At the r2SCAN level, Li5BSe4 (Pmmn, no. 59) shows a volume of 19.0 Å³/atom.